Simulation summary

When Hf1 S2 Te2 Zr1 [Cm] (under biaxial strain of +2% in the (100) plane) is calculated with HSE06+D3(BJ), the computed band gap is 0.4 eV.
When Cd4 O8 Si1 Sn1 [F-43m] is calculated with rMS-RPBEl, the computed smallest direct gap is 0.654 eV.
We ran r2SCAN meta-GGA on Ag1 Zn3 Zr4 [P4/mmm] and found that its formation enthalpy is -0.2 eV/atom.
We ran PET-OMat-S (machine-learned potential) on Ge1 Ir1 Ni1 Si1 [Pmn2<sub>1</sub>] and found that its polycrystalline shear modulus in the Voigt-Reuss-Hill approximation is 70.33 GPa, its Young's modulus (Voigt–Reuss–Hill average) is 184.7 GPa, its isotropic Poisson ratio (VRH) is 0.313, its v<sub>L</sub> (polycrystal) is 5.024 km s⁻¹, its shear sound speed (polycrystalline) is 2.623 km s⁻¹ and its elastic Debye temperature θ<sub>D</sub> is 360.1 K.